Q: What does SevenNet-0 (machine-learned potential) give for TiNbCo6 (space group P4/mmm)?
A: The lowest zone-center optical phonon frequency (negative if imaginary) is 120.0 1/cm.

Task: estimate the r²SCAN result for Hf2N2S (space group Immm) (remark: without LO-TO splitting).
Answer: highest optical phonon frequency at Γ 688 1/cm

Task: estimate the rVV10 result for As4S3O (space group P1).
Answer: average volume per atom 22.7 Å^3/atom

Q: What does HSE06 give for HgAl2 (space group Fm-3m)?
A: The lowest zone-center optical phonon frequency (negative if imaginary) is 204.3 1/cm.

Q: What does GGA-PBEsol give for Mn2RhIn (space group F-43m) (remark: not the ground state)?
A: The average volume per atom is 15.0 Å^3/atom.

Task: estimate the GGA-PBEsol result for In2TeS4 (space group I4/m).
Answer: C44 8.06 GPa, polycrystalline Poisson's ratio ν (Hill average) 0.210, longitudinal wave speed cL in a polycrystal 2.964 km/s, polycrystalline transverse sound velocity 1.796 km/s and ΘD (elastic) 201.1 K

Q: What does GGA-PBEsol give for WCuNi2 (space group I-4m2)?
A: The K0 is 254 GPa.

Task: estimate the GGA-PBEsol result for CaLuSeS (space group R3m).
Answer: formation energy -1.96 eV per atom

Q: What does r²SCAN give for CsCaCl3 (space group P4/mbm) (remark: doubtful)?
A: The static εr is 8.9.

Task: estimate the GGA-PBEsol result for CsGaTe2 (space group C2).
Answer: cell parameter a 13.57 Å, unit-cell edge length b 7.949 Å, unit cell dimension c 6.840 Å, calculated density 4.168 g/cc, mean nearest-neighbour distance 2.906 Å and cell angle beta (conventional cell) 98.46 deg

Task: estimate the HSE12 result for 4H-ZnS (space group P63mc) (-2% uniaxial strain along [11-20]).
Answer: calculated minimum direct band gap 3.736 eV
Measurements on unstrained ZnS (4H, P63mc) find a band gap of 3.85 eV.

Task: estimate the optB88-vdW result for HgCu4 (space group I4/m) (uniaxial [110] strain of +2%, laterally clamped).
Answer: calculated electronic band gap 0.00 eV

Task: estimate the PET-OMat-S (machine-learned potential) result for AlNiP (space group I4/mmm).
Answer: K0 121 GPa

Task: estimate the HSE06 result for MgPbAsP (space group I212121).
Answer: calculated electronic band gap 0.76 eV

Task: estimate the GAM result for TiAgZnGa (space group P4mm).
Answer: DOS within ~0.2 eV of EF 0.501 states/eV per atom and average electron speed at the Fermi level 4.008 10⁵ m/s

Task: estimate the optB88-vdW result for Sn3TeS3Se2 (space group P3m1).
Answer: DOS within ~0.2 eV of EF 0.182 states/eV per atom

Q: What does r²SCANh give for calcium hydride (space group Fm-3m)?
A: The calculated electronic band gap is 1.15 eV.

Task: estimate the r²SCAN result for NbZn2Ga (space group P4/mmm) (uniaxial [100] strain of -2.25%, laterally clamped).
Answer: lowest zone-center optical phonon frequency (negative if imaginary) 151.2 1/cm

Q: What does HSE06 give for CsAuC2 (space group P42/mmc)?
A: The calculated electronic band gap is 2.83 eV.

Task: estimate the r²SCAN result for ordered Sn0.4Ge0.2Si0.4 (space group R-3m).
Answer: cell parameter a 4.182 Å, unit cell dimension c 51.92 Å, calculated density 4.640 g/cc and mean nearest-neighbour distance 2.499 Å

Q: What does OFR2 give for HfV3Ru4 (space group P4/mmm)?
A: The magnetization M is 0.26 μB per atom.

Task: estimate the r²SCAN+rVV10 result for vanadium(II) bromide (space group P-3m1).
Answer: magnetization M 1.00 μB per atom

Q: What does HSE06 give for MnInNO (space group Pmc21) (same cell size and shape as MgInNO)?
A: The calculated electronic band gap is 0.00 eV.

Q: What does r²SCAN give for MgIn2GeN4 (space group I-42m)?
A: The ΘD (elastic) is 482.1 K.

Q: What does HSEsol give for AgSbS (space group C2/m) (at 1.5 GPa) (remark: doubtful: this method may have relaxed the cell to another structure than the given one)?
A: The calculated electronic band gap is 0.57 eV.

Task: estimate the SOGGA result for InCu (space group P63/mmc) (at 20 GPa).
Answer: average volume per atom 15.5 Å^3/atom

Task: estimate the r²SCAN result for Cu2Al5 (space group C2/m).
Answer: DOS within ~0.2 eV of EF 0.320 states/eV per atom

Q: What does rVV10 give for GeSSe (space group P-3m1)?
A: The formation energy is -0.16 eV per atom.

Q: What does HISS give for YFe2Ga2C (space group P4/mmm)?
A: The K0 is 174 GPa.

Task: estimate the GGA-PBEsol result for CdHgZn2Se4 (space group P-42m) (remark: doubtful).
Answer: direction-averaged lattice contribution to the thermal conductivity at room temperature 2.575 W/mK, κL perpendicular to c at room temperature 2.706 W/mK, lattice contribution to the c-axis thermal conductivity at room temperature 2.311 W/mK and mean κ_lat of the monoisotopic crystal at room temperature 2.603 W/mK

Q: What does HISS give for MgAuIn (space group F-43m)?
A: The C44 is 22.45 GPa, the polycrystalline Poisson's ratio ν (Hill average) is 0.362, the longitudinal wave speed cL in a polycrystal is 3.478 km/s, the polycrystalline transverse sound velocity is 1.616 km/s and the ΘD (elastic) is 192.0 K.

Q: What does GGA-PBEsol give for BaNi2As2 (space group P-3m1)?
A: The average volume per atom is 19.9 Å^3/atom.